First-principles data

According to rVV10, La2SeF2Cl2 (R-3m) has a lowest Γ-point phonon frequency excluding acoustic modes (imaginary reported as negative) of 54.69 cm⁻¹. According to PET-OMAD-S+D3(BJ) (machine-learned potential), InAl4PAs4 (Cm) has a lowest Γ-point phonon frequency excluding acoustic modes (imaginary reported as negative) of 52.17 cm⁻¹. According to r²SCAN, TaRuCoGa (F-43m) has a lowest Γ-point phonon frequency excluding acoustic modes (imaginary reported as negative) of 176.3 cm⁻¹. At the MACE-MPA-0 (machine-learned potential) level, SrZnRhSn2 (P4/nmm) shows a lowest Γ-point phonon frequency excluding acoustic modes (imaginary reported as negative) of 32.42 cm⁻¹.